Formula & Symmetry & Method & Elastic Debye temperature [K] \\
\hline
SbNO & I212121 & r2SCAN meta-GGA & 200.8 \\
HfTiN2 & Pmma & DFT (PBEsol) & 598.1 \\